Compound & System & Theory & Remark & Lowest removal energy found among the sites, with any ligands supplied by the surface [eV] \\
\hline
GaN(10$\bar{1}$0) with OH singly capping each uppermost Ga and H singly capping each uppermost N, at an adsorbed HCl loading of 4.1 per nm² & removal of one surface atom as NH3(g), 0.99 nm² cell & RPBE//r2SCAN+rVV10 & not checked against measurements; a rebuilt layer, which a real surface needn't reach; an upper bound & 0.86 \\
initially bare InP(110), after adsorbing 8.2 I per nm² & removal of one surface atom as PI3(g), 1.47 nm² cell & HSE06//r2SCAN+rVV10 & not checked against measurements; a rebuilt layer, which a real surface needn't reach; an upper bound & 2.93 \\